With PBEsol, we obtain for the (001) rock salt potassium bromide surface (Fm-3m) (d_slab = 9.8 Å) an ionization potential of 6.0 eV. Measurements on KBr (Fm-3m) find an ionisation energy of 8.37 eV (photoelectric threshold).
With PBEsol, we obtain for BaTiV2O8 (P-3m1) an electron band mass of 1.03 m0.
With PBEsol, we obtain for tetragonal AgCu6 (I4/mmm) a density of states within about 0.4 eV of the Fermi energy of 0.291 states/eV per atom.
Calculations on the (001) monoclinic Ti2Nb3N5 surface (C2/m) (d_slab = 4.8 Å) with r²SCAN yield a mean distance to the closest neighbouring atom of 2.025 Å, a separation of the film's two opposite outermost atomic planes of 3.958 Å and a shortest interatomic distance d_min of 1.977 Å.
Calculations on the neutral point defect V_In in orthorhombic Ca5Cu2In (Fmmm) (32-atom host supercell, chemical potentials taken from the elemental phases) with HSE06 (remark: doubtful: it includes the strain energy of another functional's geometry) yield a formation enthalpy of 1.8 eV.
Calculations on the (001) surface of Ti8In (I4/mmm) (7.8 Å film) with vdW-DF-C09 (remark: doubtful: it includes the strain energy of another functional's geometry) yield a surface energy per unit area of 2.2 J/m2.
With SOGGA, we obtain for orthorhombic Zr2Ir2GaAl (Amm2) a density of states within about 0.4 eV of the Fermi energy of 0.687 states/eV per atom.
With PBEsol, we obtain for the point defect Cd_Ag in tetragonal BaMg2AgZn (I4mm) (substituted fraction x = 1/9) a substitutional energy of 0.1 eV.
With PBEsol, we obtain for the neutral point defect V_Ir in orthorhombic TaMoIr2Co4 (Amm2) (32-atom host supercell, chemical potentials taken from the elemental phases) a formation enthalpy of 3.0 eV.
Calculations on the (110) tetragonal La3ZnIn2 surface (P4/mmm) (d_slab = 5.3 Å) with r²SCAN yield a surface energy per unit area of 0.8 J/m2.
With r²SCAN, we obtain for Cu substituting for Pt in PtZn3 (Pm-3m) (1 in 8) (remark: doubtful) a substitutional energy of 1.5 eV.
With r²SCAN, we obtain for the (010) orthorhombic Y2PdGe surface (Amm2) (d_slab = 11.6 Å) a work function Φ of 3.3 eV.
Calculations on the neutral point defect C_i in cubic Ni6In2C (Fm-3m) (36-atom host supercell, chemical potentials taken from the elemental phases) with TM (remark: doubtful: it includes the strain energy of another functional's geometry) yield a formation enthalpy of 0.8 eV.
Calculations on Fe5Ga (C2/m) with PBEsol yield a formation energy of -0.1 eV per atom.
Calculations on the neutral point defect V_Na (site 2 of 2) in trigonal Na3InCl6 (P-31c) (simulation box of 40 atoms) with LDA (remark: doubtful: the moment doesn't fit the electron count, so bands are partly filled on this k-mesh) yield a total spin moment ms of the cell of 0.865 μB and a largest atomic spin magnetic moment of 0.066 μB.
Calculations on orthorhombic Li3PS2O2 (Fmm2) with LDA (remark: doubtful: it relaxed to a cell whose proportions differ from the given one's by over 8%) yield an electron band mass of 0.64 m0.
Calculations on the (001) orthorhombic BaSnS3 surface (Pnma) (d_slab = 7.3 Å) with HSE06 yield a mean distance to the closest neighbouring atom of 2.615 Å, a separation of the film's two opposite outermost atomic planes of 5.992 Å and a shortest interatomic distance d_min of 2.408 Å.
With WC, we obtain for cubic Cs2VBr6 (Fm-3m) a largest atomic spin magnetic moment of 1.201 μB.
With r²SCAN, we obtain for orthorhombic chromium monocarbide (Cmcm) a density of states within about 0.4 eV of the Fermi energy of 0.547 states/eV per atom.
Calculations on the (110) orthorhombic CuBiSF2 surface (Cmcm) (d_slab = 7.3 Å) with AM05 (remark: doubtful: it includes the strain energy of another functional's geometry) yield a surface energy per unit area of 0.3 J/m2.
Calculations on the point defect C_B in orthorhombic Ta5GaB2 (Fmmm) (substituted fraction x = 1/8) with optB86b-vdW yield a density of states within about 0.4 eV of the Fermi energy of 0.446 states/eV per atom.
Calculations on the (001) surface of BaAsF (Cmcm) (10.8 Å film) with PBEsol yield a density of states within about 0.2 eV of the Fermi energy of 0.153 states/eV per atom.
Calculations on ZrOTe (P4/nmm) with r²SCAN+rVV10 yield a formation energy of -2.4 eV per atom.
Calculations on the neutral point defect V_S (site 2 of 3) in trigonal Ga7AlSe5S3 (P3m1) (simulation box of 48 atoms) with HISS yield a theoretical largest gap near EF of 1.103 eV and a theoretical gap between the highest occupied and lowest unoccupied levels of 1.103 eV.
Calculations on the neutral point defect Ir_Rh in tetragonal Ir2Rh (P4/mmm) (simulation box of 54 atoms) with PBEsol yield a density of states within about 0.4 eV of the Fermi energy of 1.028 states/eV per atom.
With vdW-DF-cx, we obtain for the (10-10) rhombohedral Zr3O surface (R-3c) (d_slab = 8.1 Å) (remark: doubtful: it includes the strain energy of another functional's geometry) a surface energy per unit area of 2.3 J/m2.
Calculations on the neutral point defect V_H (site 2 of 2) in monoclinic silyl rubidium (P2_1/m) (30-atom host supercell, chemical potentials taken from the elemental phases) with LDA (remark: doubtful: it includes the strain energy of another functional's geometry) yield a formation enthalpy of 1.3 eV.
With vdW-DF2, we obtain for HfAu8 (I4/mmm) (remark: doubtful: it includes the strain energy of another functional's geometry) a formation energy of 0.0 eV per atom.
Calculations on the neutral point defect V_Al in monoclinic TiAl2Cl8 (C2/c) (44-atom host supercell, chemical potentials taken from the elemental phases) with SevenNet-l3i5+D3(BJ) (machine-learned potential) yield a formation enthalpy of 0.2 eV.
With BEEF-vdW, we obtain for orthorhombic strontium tin oxide (Imma) a theoretical largest gap near EF of 2.011 eV and a theoretical gap between the highest occupied and lowest unoccupied levels of 2.011 eV. As measured, SrSnO3 (Pnma) has a band gap of 4.16 eV.
With r²SCAN, we obtain for the point defect Hf_Sn in NiAs-type PtSn (P6_3/mmc) (substituted fraction x = 1/16) a substitutional energy of -1.0 eV.
With r²SCAN, we obtain for Mn4FePtNi4 (P4/m) an atomic volume of 13 Å^3/atom.